Calculated properties

At the DFT (r2SCAN) level, LaNiIrGe<sub>2</sub> [I-4m2] shows a mean Bader effective charge Q<sub>B</sub> of La of 1.55 e, a mean Bader effective charge Q<sub>B</sub> of Ni of -0.08 e, a mean Bader effective charge Q<sub>B</sub> of Ir of -1.07 e and a mean Bader effective charge Q<sub>B</sub> of Ge of -0.20 e.